chalcopyrite AgGaS₂, (001)-plane biaxial strain: +1% by MS2 => theoretical band gap 1.22 eV; vs expt.: unstrained AgGaS2 (chalcopyrite, I-42d): band gap 2.64 eV (298 K, direct)
YScAlN₃ in C2/m, No. 12 by GGA-PBEsol (remark: doubtful: the gap is so narrow that the bands may be inverted) => electron band mass 0.28 m₀